Within ωB97X-D3(BJ), the gas-phase protolysis MnCp2 + PH3 → Mn(PH2)Cp + CpH is found to have a Mn-P distance (new bond in the first product) of 2.40 Å, a Mn-P Mayer bond order (new bond in the first product) of 1.00, a Hirshfeld charge on the Mn in the first product of 0.36 e, a H-C distance (new bond in the second product) of 1.11 Å and a H-C Mayer bond order (new bond in the second product) of 0.92.